Calculations on Cs2NdInCl6 [P21/c] with r²SCAN+rVV10 yield an average Bader charge of Cs of 0.88 e, an average Bader charge of Nd of 2.14 e, an average Bader charge of In of 0.81 e and an average Bader charge of Cl of -0.78 e.

Calculations on Mg₂TiRh₄Ge [P4/mmm] with r2SCAN yield a V/N of 14.2 Å^3/atom.